r2SCAN+D4 predicts that Ga2 S2 Te1 [R3̄m] has an energy of formation of -0.5 eV per atom.
DSH gives Si substituting for Ni in NiTa2O6 [P42/mnm] (1 in 4) a computed widest gap near the Fermi level of 3.465 eV, a computed gap between filled and empty levels of 0.865 eV, a net spin moment of the cell of 4 μB and a largest spin moment on one atom of 1.833 μB.
PBEsol predicts that a (100)-oriented surface of Ag1 Rb2 Se4 V1 [Fddd] (7.4 Å thin film) has a net moment of 0.1 μB per atom.
PBEsol predicts that Fe1 Pt9 Zr2 [P4/mmm] (remark: not the ground state) has a density of states within about 0.4 eV of the Fermi level of 0.627 states/eV per atom, a spin polarisation near the Fermi level of -29.81 % and a largest spin moment on one atom of 3.467 μB.
r2SCAN+rVV10 predicts that a two-dimensional structure of Br2 Co1 O3 Sb2 [P1̄] (thickness of 2 layers) (remark: not the ground state) has a mean distance to the nearest neighbour of 2.160 Å, a height between the outermost atoms of 13.94 Å and a mean spacing of the layers of 8.011 Å.
PBEsol predicts that iron at the tungsten position (Fe_W) (site 1 of 2) in Mo3 P7 Ta2 W2 [P3m1] (1 in every 8 substituted) has a density of states within about 0.4 eV of the Fermi level of 0.374 states/eV per atom, a spin polarisation near the Fermi level of 0.89 %, a net spin moment of the cell of 2.321 μB and a largest spin moment on one atom of 1.813 μB.
r2SCAN predicts that a sheet of Hf2S2TeSe has an ionization potential of 5.7 eV.
LDA predicts that cobalt at the nickel position (Co_Ni) in Mg5 Ni1 [P6̄2m] (1 in every 6 substituted) (remark: doubtful: it includes the strain energy of another functional's geometry) has a substitution energy of 0.8 eV.